r²SCAN predicts that NbAl3 in I4/mmm (D022 structure, under a constant hydrostatic pressure of 4 GPa, in tension along [100], other stresses relaxed, stress and strain counted from the hydrostatic state) (remark: past the first instability in r2SCAN) has a stiffness of the softest long-wavelength acoustic wave (at 15% tensile strain) of 15.1 GPa.

PBEsol ΔSCF on r2SCAN+rVV10 geometries predicts that a surface O atom (bonded to 2 Al, and to Al of the adsorbate; level with the adsorbate-free surface's top heavy atom) beside the adsorbed product of the step O-AlMeCl* + O3 → O-AlCl(OOOMe)* (earlier: AlMe2Cl monomer binds at O-H and loses Me as CH4) on hydroxylated α-Al2O3(0001) termination with 15.3 μ-OH/nm² (coverage 0.73 × 10¹⁴ cm⁻²) (remark: its lab check passed, but had no case like this; the product may have lower forms) has a core-level O 1s binding energy (from the vacuum level of the adsorbate-free surface, calibrated to one measured line) of 534.19 eV and a core-level O 1s binding-energy shift (relative to the substrate's own line) of -0.15 eV.

r2SCAN on HSE06 geometries predicts that the La_Hf–Al_Hf pair in monoclinic hafnium oxide (charge -1, spin 1/2, about C1 symmetry, nucleus: O with 3 Hf at 2.05 to 2.12 Å, 4.76 Å from the atom with the most spin) (remark: this charge is never the stable one; in a test radical the isotropic part was over 25% off the all-electron value) has an isotropic ¹⁷O hyperfine coupling a of -6.19 MHz and an axial ¹⁷O hyperfine coupling b (A∥ = a + 2b) of -3.99 MHz.

LC-ωPBE-D3(BJ)/SMD//B3LYP-D4 predicts that hydrolysis of the Si–N bond in the SiCN cluster model SiF3-NHSi(CH3)3 by H2O in aqueous solution (associative pathway in pure water, 3 extra explicit H2O) (remark: this method missed its lab check; in ωB97M-V/SMD it lies below a neighboring minimum, so is no barrier from that side) has a Gibbs energy of the second transition state relative to the separated reactants (H transfer, 25 °C) of 21.3 kJ/mol and a Gibbs energy of the third transition state relative to the separated reactants (H transfer, 25 °C) of 15.5 kJ/mol.

r2SCAN+rVV10 predicts that the band of the Si-O stretch of OH bonded to Hf and Si (one mode per cell) at the reacting site before the step O-HfCl3* + H2S → O-HfCl2(SH)* + HCl (earlier: HfCl4 binds at O-H and loses Cl as HCl) on α-cristobalite SiO2(101) with 4.9 single silanols per nm² (1.6 nm² cell) (remark: such values missed their lab check in r2SCAN+rVV10; less sure, as it couples to atoms that were held) has a harmonic wavenumber of 830 cm-1 and a harmonic wavenumber with D in place of H of 808 cm-1.

rev-vdW-DF2 gives the band of the rock of NH2 bonded to Si (the 3rd highest in wavenumber of 3 such; one mode per cell) at the reacting site after the step N-H* + Hf(NEtMe)4 → N-Hf(NEtMe)3* + HNEtMe on β-Si3N4(0001) with 6.0 NH2 and 6.0 NH per nm² (1.5 nm² cell) (remark: such values missed their lab check in r2SCAN+rVV10; the product may have lower forms) a harmonic wavenumber of 815 cm-1.

PBEsol predicts that the band of the in-plane vibration of H bonded to three Mo (the higher in wavenumber of 2 such; one mode per cell) at the reacting site after the step AlHMe2 → AlMe2* + H* on bare Mo(110) (1.1 nm² cell) (remark: such values missed their lab check in r2SCAN+rVV10; the product may have lower forms) has a harmonic wavenumber of 823 cm-1.

HISS + one-dimensional multiphonon theory with HSE06 coupling gives the Sb_Si–As_Si pair in diamond cubic silicon in Fd-3m (spin state with total moment 1 μB for defect charge +1 and 0 μB for defect charge 0) (remark: it has rearranged away from the named sites; the pair isn't bound at some charges; one vibration describes it poorly; from an extrapolated curve; near or past the s-wave limit, so it only shows fast capture; such values missed their lab check badly, and real capture can be far faster) a direct multiphonon capture cross-section at 300 K (electron capture at charge +1) of 3.7e-12 cm².

ωB97M-V with measured sublimation enthalpies and rev-vdW-DF2's formation energy of the solid predicts that the reaction 5 MoH2Cp2(g) + 3 SiH4(g) → Mo5Si3(s) + 10 CpH(g) + 6 H2(g) (remark: this method missed its lab check) has a reaction enthalpy at 298 K of -5.44 eV.

r2SCAN ΔSCF on r2SCAN+rVV10 geometries predicts that a surface As atom (bonded to 3 In, and to Al of the adsorbate; 0.2 Å below the adsorbate-free surface's top heavy atom; one of 2 alike) beside the adsorbed product of the step AlMe3 → AlMe2* + Me* on bare InAs (110) substrate (coverage 0.64 × 10¹⁴ cm⁻²) (remark: its lab check passed, but had no case like this; the product may have lower forms) has a core-level As 3d5/2 binding-energy shift (relative to the substrate's own line) of -0.03 eV, an initial-state part of the As 3d5/2 shift (relative to the substrate's own line) of -0.21 eV and a final-state (screening) part of the As 3d5/2 shift (relative to the substrate's own line) of 0.18 eV.

HSE06 predicts that Cd on Ga's site next to Mg on Ga's site in zinc-blende GaP in F-43m (charge -1, spin 1/2, about Cs symmetry, nucleus: P with 3 Ga at 2.33 to 2.35 Å and 1 Cd at 2.52 Å, 3.92 Å from the atom with the most spin) (remark: the isotropic part lacks core polarization) has a principal ³¹P hyperfine value (smallest in size) of 17.2 MHz, a principal ³¹P hyperfine value (middle in size) of 18.7 MHz and a principal ³¹P hyperfine value (largest in size) of 186 MHz.

r2SCAN+rVV10 predicts that a neutral P atom on C's site in H-covered diamond(111) (simulation cell of area 0.88 nm²) (remark: a carrier lies partly on the slab's underside; a state is metallic, and so sensitive to the k-mesh) has a mean length of the P atom's bonds to the host (in the second atomic layer) of 1.72 Å, a mean length of the P atom's bonds to the host (in the third atomic layer) of 1.71 Å, a mean length of the P atom's bonds to the host (in the fourth atomic layer) of 1.69 Å and a mean length of the P atom's bonds to the host (in the eighth atomic layer) of 1.69 Å.